clean InSb(110) surface, neutral S atom on Sb's site, 1.80 nm² surface cell by r2SCAN+rVV10 => ⟨d(S–host)⟩ for the bonds of S in the top atomic layer 2.60 Å, average S–host bond length for S in the second atomic layer 2.69 Å, ⟨d(S–host)⟩ for S in atomic layer 3 2.70 Å, ⟨d(S–host)⟩, layer 4 2.69 Å, average bond length between a S atom in the sixth atomic layer and its host neighbors 2.69 Å
H-saturated diamond(111), neutral S atom on C's site, 0.88 nm² surface cell by r2SCAN+rVV10 (remark: a carrier lies partly on the slab's underside; its electronic state is in doubt) => ⟨d(S–host)⟩, layer 4 1.71 Å, mean length of the S atom's bonds to the host (in the eighth atomic layer) 1.71 Å